Crystal, Case, Method, Remark, Computed host bandgap before doping [eV]
2H-WSe2 (P63/mmc) with V on 12.5% of the W sites (2.0×10²¹ cm⁻³), "bulk layered crystal, periodic array of neutral dopants, at the undoped r2SCAN+rVV10 lattice, no spin-orbit coupling", LAK on r²SCAN+rVV10 geometries, not checked against measurements, 1.201
"boron-doped diamond (Fd-3m, 3.12% of C sites substituted, 5.5×10²¹ cm⁻³)", "without spin-orbit coupling, periodic arrangement of neutral dopant atoms, undoped bulk r2SCAN cell dimensions", LAK on r²SCAN geometries, not checked against measurements, 4.751